DFT results

formula	functional	remark	result
In0.8125Al0.1875As/AlAs0.5625Sb0.4375 on InP(001)	HSE06 + spin-orbit coupling	-	electron barrier from the first layer into the second 0.752 eV; hole barrier from the first layer into the second 0.049 eV; calculated first layer's gap 0.751 eV; calculated second layer's gap 1.553 eV
InGaAs (In content 81.25%)/InAlAs (In content 81.25%), (110) orientation, at the in-plane lattice constant of In$_{0.8125}$Al$_{0.1875}$As	HSE06 + spin-orbit coupling	-	electron barrier from the first layer into the second 0.225 eV; hole barrier from the first layer into the second 0.100 eV; calculated first layer's gap 0.390 eV; calculated second layer's gap 0.715 eV
In0.25Al0.75P/AlAs0.75P0.25 on AlAs(001)	HSE06 + spin-orbit coupling	-	electron barrier from the first layer into the second 0.083 eV; hole barrier from the first layer into the second -0.187 eV; calculated first layer's gap 2.022 eV; calculated second layer's gap 1.919 eV
InAlP (In content 75%)/InGaAs (In content 43.75%), (001) orientation, at the in-plane lattice constant of In$_{0.75}$Al$_{0.25}$P	HSE06 + spin-orbit coupling	-	electron barrier from the first layer into the second -0.588 eV; hole barrier from the first layer into the second -0.635 eV; calculated first layer's gap 1.963 eV; calculated second layer's gap 0.739 eV
ZnSe/MgS on MgS(110)	HSE06 + spin-orbit coupling	-	electron barrier from the first layer into the second 0.594 eV; hole barrier from the first layer into the second 1.621 eV; calculated first layer's gap 2.323 eV; calculated second layer's gap 4.539 eV
AlGaSb (Al content 31.25%)/AlGaSb (Al content 6.25%), (001) orientation, at the in-plane lattice constant of GaSb	HSE06 + spin-orbit coupling	-	electron barrier from the first layer into the second -0.237 eV; hole barrier from the first layer into the second -0.107 eV; calculated first layer's gap 0.984 eV; calculated second layer's gap 0.640 eV
Cd$_{0.0625}$Mg$_{0.9375}$Se$_{0.75}$Te$_{0.25}$/HgMgSe (Hg content 31.25%), (001) orientation, at the in-plane lattice constant of Hg$_{0.3125}$Mg$_{0.6875}$Se	HSE06 + spin-orbit coupling	-	electron barrier from the first layer into the second -0.950 eV; hole barrier from the first layer into the second 0.084 eV; calculated first layer's gap 2.786 eV; calculated second layer's gap 1.920 eV
In$_{0.375}$Ga$_{0.625}$P$_{0.5}$Sb$_{0.5}$/ZnMgSe (Zn content 6.25%), (110) orientation, at the in-plane lattice constant of InP	HSE06 + spin-orbit coupling	this method failed a lab check: barrier for electrons	electron barrier from the first layer into the second 0.380 eV
In$_{0.125}$Ga$_{0.875}$As$_{0.5625}$P$_{0.4375}$/InAlP (In content 93.75%), (001) orientation, at the in-plane lattice constant of GaAs	HSE06 + spin-orbit coupling	-	electron barrier from the first layer into the second -0.175 eV; hole barrier from the first layer into the second 0.192 eV; calculated first layer's gap 1.559 eV; calculated second layer's gap 1.576 eV
In0.3125Al0.6875P/AlP on GaAs0.1875P0.8125(001)	HSE06 + spin-orbit coupling	-	electron barrier from the first layer into the second -0.139 eV; hole barrier from the first layer into the second 0.315 eV; calculated first layer's gap 2.053 eV; calculated second layer's gap 2.229 eV
InAlAs (In content 50%)/AlAsSb (Sb content 31.25%), (001) orientation, at the in-plane lattice constant of InP	HSE06 + spin-orbit coupling	-	electron barrier from the first layer into the second 0.274 eV; hole barrier from the first layer into the second -0.180 eV; calculated first layer's gap 1.429 eV; calculated second layer's gap 1.523 eV
In0.625Al0.375As/In0.75Al0.25As0.625P0.375 on InP(001)	HSE06 + spin-orbit coupling	-	electron barrier from the first layer into the second -0.007 eV; hole barrier from the first layer into the second 0.092 eV; calculated first layer's gap 1.149 eV; calculated second layer's gap 1.234 eV
CdMgTe (Cd content 62.5%)/CdSeTe (Te content 75%), (001) orientation, at the in-plane lattice constant of CdTe	HSE06 + spin-orbit coupling	-	electron barrier from the first layer into the second -0.578 eV; hole barrier from the first layer into the second -0.167 eV; calculated first layer's gap 1.831 eV; calculated second layer's gap 1.086 eV
In0.625Ga0.375As0.0625P0.9375/AlAs on AlAs(001)	HSE06 + spin-orbit coupling	-	electron barrier from the first layer into the second 0.158 eV; hole barrier from the first layer into the second 0.171 eV; calculated first layer's gap 1.663 eV; calculated second layer's gap 1.992 eV
In$_{0.0625}$Al$_{0.9375}$As$_{0.5}$P$_{0.5}$/InAlAs (In content 12.5%), (001) orientation, at the in-plane lattice constant of GaAs	HSE06 + spin-orbit coupling	-	electron barrier from the first layer into the second 0.196 eV; hole barrier from the first layer into the second -0.288 eV; calculated first layer's gap 1.961 eV; calculated second layer's gap 1.869 eV
LaGaO$_{3}$/Y$_{0.5}$Bi$_{0.5}$Al$_{0.25}$Sc$_{0.75}$O$_{3}$, (001) orientation, at the in-plane lattice constant of Y$_{0.5}$Bi$_{0.5}$Al$_{0.25}$Sc$_{0.75}$O$_{3}$	a dielectric-dependent hybrid + spin-orbit coupling	this method failed a lab check: barrier for electrons	electron barrier from the first layer into the second -0.510 eV
Al0.9375Ga0.0625P0.4375Sb0.5625/Cd0.5Mg0.5S0.9375Te0.0625 on InP(110)	HSE06 + spin-orbit coupling	this method failed a lab check: barrier for electrons	electron barrier from the first layer into the second -0.456 eV
AlGaP (Al content 56.25%)/AlGaP (Al content 68.75%), (001) orientation, at the in-plane lattice constant of GaP	HSE06 + spin-orbit coupling	-	electron barrier from the first layer into the second -0.076 eV; hole barrier from the first layer into the second 0.068 eV; calculated first layer's gap 2.211 eV; calculated second layer's gap 2.203 eV
GaP/AlAsP (P content 50%), (001) orientation, at the in-plane lattice constant of AlAs$_{0.5}$P$_{0.5}$	HSE06 + spin-orbit coupling	-	electron barrier from the first layer into the second -0.213 eV; hole barrier from the first layer into the second 0.424 eV; calculated first layer's gap 1.849 eV; calculated second layer's gap 2.060 eV
β-(Al$_{0.375}$Ga$_{0.625}$)$_{2}$O$_{3}$/β-Al$_{0.25}$In$_{0.25}$Ga$_{1.5}$O$_{3}$, ($\bar{2}$01) orientation, at the in-plane lattice constant of β-Ga$_{2}$O$_{3}$	a dielectric-dependent hybrid + spin-orbit coupling	-	electron barrier from the first layer into the second -0.457 eV; calculated first layer's gap 5.731 eV; calculated second layer's gap 5.051 eV
AlGaSb (Al content 68.75%)/In$_{0.5}$Ga$_{0.5}$As$_{0.25}$P$_{0.3125}$Sb$_{0.4375}$, (001) orientation, at the in-plane lattice constant of InAs	HSE06 + spin-orbit coupling	-	electron barrier from the first layer into the second -0.895 eV; hole barrier from the first layer into the second 0.052 eV; calculated first layer's gap 1.298 eV; calculated second layer's gap 0.456 eV
ZnSTe (Te content 93.75%)/CdMgSe (Cd content 12.5%), (001) orientation, at the in-plane lattice constant of ZnS$_{0.0625}$Te$_{0.9375}$	HSE06 + spin-orbit coupling	-	electron barrier from the first layer into the second -0.366 eV; hole barrier from the first layer into the second 1.500 eV; calculated first layer's gap 1.942 eV; calculated second layer's gap 3.076 eV
InGaP (In content 43.75%)/AlGaAs (Al content 56.25%), (001) orientation, at the in-plane lattice constant of Al$_{0.5625}$Ga$_{0.4375}$As	HSE06 + spin-orbit coupling	-	electron barrier from the first layer into the second 0.157 eV; hole barrier from the first layer into the second -0.138 eV; calculated first layer's gap 1.937 eV; calculated second layer's gap 1.957 eV
InAs0.9375P0.0625/InAs0.625P0.375 on InAs(001)	HSE06 + spin-orbit coupling	-	electron barrier from the first layer into the second 0.140 eV; hole barrier from the first layer into the second 0.077 eV; calculated first layer's gap 0.340 eV; calculated second layer's gap 0.558 eV